{"formula": "zinc-blende InAs", "case": "Ga substituting for In (Ga_In), N_defect = 1E+20 cm-3, zero defect charge", "xc": "r2SCAN + T-matrix and Boltzmann transport", "remark": "this method missed its lab check; the host's gap nearly or wholly closes in this functional", "300 K lattice thermal conductivity with phonon MFPs boundary-limited to 20 nm [W/mK]": 3.04, "300 K lattice thermal conductivity with phonon MFPs boundary-limited to 100 nm [W/mK]": 6.54, "300 K lattice thermal conductivity with phonon MFPs boundary-limited to 1000 nm [W/mK]": 13.2}
{"formula": "3C-SiC", "sg": "F-43m", "case": "In on C's site, charge +2, 3 unpaired electrons, no free-carrier scattering, 1e20 defects/cm³", "xc": "r2SCAN + T-matrix and Boltzmann transport", "remark": "this method missed its lab check on dopants that give free carriers; leaves out scattering by the defect's spin or reorientation; may not be converged in the phonon mesh", "κ_L (300 K, defect mass perturbation only) [W/mK]": 197}
{"formula": "AlSb", "sg": "F-43m, No. 216", "case": "Sn substituting for Sb (Sn_Sb), defects of charge -1 at 1 × 10²⁰ cm⁻³, no scattering by free electrons or holes", "xc": "r2SCAN + T-matrix and Boltzmann transport", "remark": "this method missed its lab check on dopants that give free carriers; the change in the bonds probably reaches beyond the atoms calculated", "κ_L (300 K, defect mass perturbation only) [W/mK]": 62.6}
{"formula": "zinc-blende BN", "case": "Sn substituting for B (Sn_B), defects of charge +1 at 1 × 10²⁰ cm⁻³, no scattering by free electrons or holes", "xc": "r2SCAN + T-matrix and Boltzmann transport", "remark": "this method missed its lab check on dopants that give free carriers; the defect's scattering is probably a little low", "300 K lattice thermal conductivity with phonon MFPs boundary-limited to 20 nm [W/mK]": 55.9, "300 K lattice thermal conductivity with phonon MFPs boundary-limited to 100 nm [W/mK]": 134, "300 K lattice thermal conductivity with phonon MFPs boundary-limited to 1000 nm [W/mK]": 217}
{"formula": "zinc-blende GaAs", "sg": "F-43m", "case": "vacancy on As's site, charge +3, no free-carrier scattering", "xc": "r2SCAN + T-matrix and Boltzmann transport", "remark": "this method missed its lab check on dopants that give free carriers; the defect's scattering is probably a little low; a lower structure may have been missed; this charge state may not be the stable one", "lattice thermal conductivity at 300 K for a defect concentration of 1 × 10¹⁷ cm⁻³ [W/mK]": 42.4, "lattice thermal conductivity κ_L (300 K, 1e18 defects/cm³) [W/mK]": 41.2, "k_L (300 K, defect conc. 1e19 cm⁻³) [W/mK]": 33.2, "phonon thermal conductivity at 300 K and a defect density of 1 × 10²⁰ cm⁻³ [W/mK]": 15.8, "lattice thermal conductivity at 300 K for a defect concentration of 1 × 10²¹ cm⁻³ [W/mK]": 5.24}
{"formula": "B1 MgO", "case": "Ca substituting for Mg (Ca_Mg), N_defect = 1E+20 cm-3, zero defect charge", "xc": "PBEsol (partly with r2SCAN force constants) + T-matrix and Boltzmann transport", "remark": "the same calculation in r2SCAN missed its lab check", "300 K lattice thermal conductivity with phonon MFPs boundary-limited to 20 nm [W/mK]": 18.1, "300 K lattice thermal conductivity with phonon MFPs boundary-limited to 100 nm [W/mK]": 29.3, "300 K lattice thermal conductivity with phonon MFPs boundary-limited to 1000 nm [W/mK]": 39.6}
{"formula": "β-Si3N4", "sg": "P63/m, No. 176", "case": "Y substituting for Si (Y_Si), charge state -1, free-carrier scattering neglected, directionally averaged", "xc": "r2SCAN + T-matrix and Boltzmann transport", "remark": "this method missed its lab check on dopants that give free carriers; the defect's scattering is probably a little low; this method makes the pure crystal's conductivity far too high", "lattice thermal conductivity at 300 K for a defect concentration of 1 × 10¹⁷ cm⁻³ [W/mK]": 203, "lattice thermal conductivity κ_L (300 K, 1e18 defects/cm³) [W/mK]": 190, "k_L (300 K, defect conc. 1e19 cm⁻³) [W/mK]": 134, "phonon thermal conductivity at 300 K and a defect density of 1 × 10²⁰ cm⁻³ [W/mK]": 54.5}
{"formula": "monoclinic HfO2", "sg": "P21/c, No. 14", "case": "Sc substituting for Hf (Sc_Hf), charge state -1, free-carrier scattering neglected, defect concentration 1 × 10²⁰ cm⁻³, directionally averaged", "xc": "r2SCAN + T-matrix and Boltzmann transport", "remark": "this method missed its lab check on dopants that give free carriers; the defect's scattering is probably a little low; the host's anharmonic force constants fit less well than usual", "LTC at 300 K with the defect modelled solely by changes in interatomic force constants [W/mK]": 12.6}
{"formula": "ZnInGaO4", "sg": "R3m, No. 160", "case": "Li in an interstitial position (Li_i), ordered cell, defect charge +1, defect density 1e20 cm⁻³, scattering by free carriers not included", "xc": "HSE06 (partly with r2SCAN force constants) + T-matrix and Boltzmann transport", "remark": "the same calculation in r2SCAN missed its lab check on dopants that give free carriers; the defect's scattering is probably a little low; the real, disordered material conducts heat much less well", "κ_lat perpendicular to c at 300 K [W/mK]": 24.3, "lattice contribution to the thermal conductivity in the c direction at 300 K [W/mK]": 18.3}
{"formula": "monoclinic Ga2O3", "case": "B substituting for Ga (B_Ga), tetrahedral Ga site, neutral, B relaxed off the site, 1e20 defects/cm³, axes b < c < a", "xc": "r2SCAN + T-matrix and Boltzmann transport", "remark": "this method missed its lab check", "lattice thermal conductivity κ_lat in the [100] direction at 300 K [W/mK]": 12.6, "κ_L along b at 300 K [W/mK]": 19.8, "lattice thermal conductivity perpendicular to the ab plane at 300 K [W/mK]": 15.8}
{"formula": "diamond-cubic Ge", "sg": "Fd-3m", "case": "C on Ge's site, neutral", "xc": "PBEsol (partly with r2SCAN force constants) + T-matrix and Boltzmann transport", "remark": "the same calculation in r2SCAN missed its lab check; the host's gap nearly or wholly closes in this functional; sensitive to a small gap between the defect's levels", "lattice thermal conductivity at 300 K for a defect concentration of 1 × 10¹⁷ cm⁻³ [W/mK]": 49.9, "lattice thermal conductivity κ_L (300 K, 1e18 defects/cm³) [W/mK]": 49.7, "k_L (300 K, defect conc. 1e19 cm⁻³) [W/mK]": 48.4, "phonon thermal conductivity at 300 K and a defect density of 1 × 10²⁰ cm⁻³ [W/mK]": 40.3, "lattice thermal conductivity at 300 K for a defect concentration of 1 × 10²¹ cm⁻³ [W/mK]": 23.7}
{"formula": "cubic AlAs", "case": "S substituting for As (S_As), +1 charge state, excluding phonon scattering by free carriers", "xc": "PBEsol (partly with r2SCAN force constants) + T-matrix and Boltzmann transport", "remark": "the same calculation in r2SCAN missed its lab check on dopants that give free carriers; the defect's scattering is probably a little low", "lattice thermal conductivity at 300 K for a defect concentration of 1 × 10¹⁷ cm⁻³ [W/mK]": 70.5, "lattice thermal conductivity κ_L (300 K, 1e18 defects/cm³) [W/mK]": 70.1, "k_L (300 K, defect conc. 1e19 cm⁻³) [W/mK]": 66.3, "phonon thermal conductivity at 300 K and a defect density of 1 × 10²⁰ cm⁻³ [W/mK]": 49.1, "lattice thermal conductivity at 300 K for a defect concentration of 1 × 10²¹ cm⁻³ [W/mK]": 23.2}
{"formula": "alpha-Al2O3", "sg": "R-3c", "case": "C on O's site, charge -2, no free-carrier scattering, averaged over directions", "xc": "r2SCAN + T-matrix and Boltzmann transport", "remark": "this method missed its lab check on dopants that give free carriers; the defect's scattering is probably a little low; the change in the bonds probably reaches beyond the atoms calculated", "lattice thermal conductivity at 300 K for a defect concentration of 1 × 10¹⁷ cm⁻³ [W/mK]": 39.5, "lattice thermal conductivity κ_L (300 K, 1e18 defects/cm³) [W/mK]": 39.4, "k_L (300 K, defect conc. 1e19 cm⁻³) [W/mK]": 38.8, "phonon thermal conductivity at 300 K and a defect density of 1 × 10²⁰ cm⁻³ [W/mK]": 34.0, "lattice thermal conductivity at 300 K for a defect concentration of 1 × 10²¹ cm⁻³ [W/mK]": 21.5}
{"formula": "rutile GeO2", "sg": "P42/mnm, No. 136", "case": "Al substituting for Ge (Al_Ge), defects of charge -1 at 1 × 10²⁰ cm⁻³, no scattering by free electrons or holes", "xc": "r2SCAN + T-matrix and Boltzmann transport", "remark": "this method missed its lab check on dopants that give free carriers; the defect's scattering is probably a little low", "κ_lat perpendicular to c at 300 K [W/mK]": 42.0, "lattice contribution to the thermal conductivity in the c direction at 300 K [W/mK]": 65.2}
{"formula": "cubic BP", "case": "Cr substituting for B (Cr_B), neutral charge state, spin moment 3 μ_B, defect density 1×10²⁰ cm⁻³", "xc": "r2SCAN + T-matrix and Boltzmann transport", "remark": "this method missed its lab check; leaves out scattering by the defect's spin or reorientation; rough, as its electronic state depends on the k-points", "300 K lattice thermal conductivity with phonon MFPs boundary-limited to 20 nm [W/mK]": 24.3, "300 K lattice thermal conductivity with phonon MFPs boundary-limited to 100 nm [W/mK]": 48.2, "300 K lattice thermal conductivity with phonon MFPs boundary-limited to 1000 nm [W/mK]": 68.2}
{"formula": "cubic diamond (C)", "case": "substitutional B (B_C), neutral charge state, 1 unpaired electron, defect concentration 1 × 10²⁰ cm⁻³", "xc": "r2SCAN + T-matrix and Boltzmann transport", "remark": "this method missed its lab check; leaves out scattering by the defect's spin or reorientation; the change in the bonds probably reaches beyond the atoms calculated; rough, as its electronic state depends on the k-points; the force constants are rough; sensitive to a small gap between the defect's levels", "300 K lattice thermal conductivity with phonon MFPs boundary-limited to 20 nm [W/mK]": 71.2, "300 K lattice thermal conductivity with phonon MFPs boundary-limited to 100 nm [W/mK]": 244, "300 K lattice thermal conductivity with phonon MFPs boundary-limited to 1000 nm [W/mK]": 698}
{"formula": "cubic AlP", "case": "F substituting for P (F_P), uncharged, F shifted off its lattice site, akin to an interstitial next to a vacancy, 1E20 defects per cm³", "xc": "PBEsol (partly with r2SCAN force constants) + T-matrix and Boltzmann transport", "remark": "the same calculation in r2SCAN missed its lab check", "300 K lattice thermal conductivity with phonon MFPs boundary-limited to 20 nm [W/mK]": 8.44, "300 K lattice thermal conductivity with phonon MFPs boundary-limited to 100 nm [W/mK]": 14.5, "300 K lattice thermal conductivity with phonon MFPs boundary-limited to 1000 nm [W/mK]": 22.4}
{"formula": "hexagonal GaN", "case": "N vacancy, defects of charge +1 at 1 × 10²⁰ cm⁻³, no scattering by free electrons or holes", "xc": "r2SCAN + T-matrix and Boltzmann transport", "remark": "this method missed its lab check on dopants that give free carriers; the defect's scattering is probably a little low; a lower structure may have been missed; this charge state may not be the stable one", "κ_lat perpendicular to c at 300 K [W/mK]": 94.9, "lattice contribution to the thermal conductivity in the c direction at 300 K [W/mK]": 90.6}
{"formula": "wurtzite ZnO", "sg": "P63mc", "case": "B on Zn's site, charge +1, no free-carrier scattering, 1e20 defects/cm³, averaged over directions", "xc": "HSE06 (partly with r2SCAN force constants) + T-matrix and Boltzmann transport", "remark": "the same calculation in r2SCAN missed its lab check on dopants that give free carriers; the defect's scattering is probably a little low", "LTC at 300 K with the defect modelled solely by changes in interatomic force constants [W/mK]": 42.4}
{"formula": "bixbyite In2O3", "sg": "Ia-3, No. 206", "case": "Pd substituting for In (Pd_In), In site with S6 symmetry, charge state +1, free-carrier scattering neglected, defect concentration 1 × 10²⁰ cm⁻³", "xc": "r2SCAN + T-matrix and Boltzmann transport", "remark": "this method missed its lab check on dopants that give free carriers; the defect's scattering is probably a little low", "LTC at 300 K with the defect modelled solely by changes in interatomic force constants [W/mK]": 12.8}
{"formula": "c-Si", "case": "substitutional Ta (Ta_Si), charge-neutral, 1 unpaired spin", "xc": "r2SCAN + T-matrix and Boltzmann transport", "remark": "this method missed its lab check; leaves out scattering by the defect's spin or reorientation; rough, as its electronic state depends on the k-points; sensitive to a small gap between the defect's levels", "lattice thermal conductivity at 300 K for a defect concentration of 1 × 10¹⁷ cm⁻³ [W/mK]": 162, "lattice thermal conductivity κ_L (300 K, 1e18 defects/cm³) [W/mK]": 149, "k_L (300 K, defect conc. 1e19 cm⁻³) [W/mK]": 110, "phonon thermal conductivity at 300 K and a defect density of 1 × 10²⁰ cm⁻³ [W/mK]": 48.9}
{"formula": "rutile SnO2", "case": "Fe in an interstitial position (Fe_i), isotropic average, defect density 1e20 cm-3, +3 charge state, 5 unpaired spins, electron-phonon scattering not included", "xc": "PBEsol (partly with r2SCAN force constants) + T-matrix and Boltzmann transport", "remark": "the same calculation in r2SCAN missed its lab check on dopants that give free carriers; the defect's scattering is probably a little low; leaves out scattering by the defect's spin or reorientation; rough, as an atom is too loosely held to be harmonic", "lattice thermal conductivity κ_L at 300 K with the defect modeled as a massless force-constant perturbation [W/mK]": 21.7}
{"formula": "m-ZrO2", "case": "Mg substituting for Zr (Mg_Zr), charge state -2, free-carrier scattering neglected, directionally averaged", "xc": "PBEsol (partly with r2SCAN force constants) + T-matrix and Boltzmann transport", "remark": "the same calculation in r2SCAN missed its lab check on dopants that give free carriers; the defect's scattering is probably a little low; the host's anharmonic force constants fit less well than usual", "lattice thermal conductivity at 300 K for a defect concentration of 1 × 10¹⁷ cm⁻³ [W/mK]": 10.7, "lattice thermal conductivity κ_L (300 K, 1e18 defects/cm³) [W/mK]": 10.7, "k_L (300 K, defect conc. 1e19 cm⁻³) [W/mK]": 10.5, "phonon thermal conductivity at 300 K and a defect density of 1 × 10²⁰ cm⁻³ [W/mK]": 9.22, "lattice thermal conductivity at 300 K for a defect concentration of 1 × 10²¹ cm⁻³ [W/mK]": 5.35}
{"formula": "cubic BAs", "case": "P substituting for B (P_B), charge state +1, 1 unpaired electron, free-carrier scattering neglected, defect concentration 1 × 10²⁰ cm⁻³", "xc": "PBEsol (partly with r2SCAN force constants) + T-matrix and Boltzmann transport", "remark": "the same calculation in r2SCAN missed its lab check on dopants that give free carriers; leaves out scattering by the defect's spin or reorientation; rough, as its electronic state depends on the k-points", "κ_L (300 K, defect mass perturbation only) [W/mK]": 696, "LTC at 300 K with the defect modelled solely by changes in interatomic force constants [W/mK]": 140}